Calculations on NiTcCl₆ [No. 162] with hybrid DFT (HSE06) yield a calculated bandgap of 3.08 eV. Calculations on La₃AgSiTe₇ [No. 173] with r²SCAN+rVV10 yield a ΔE(VB1–VB2) of 0.01 eV.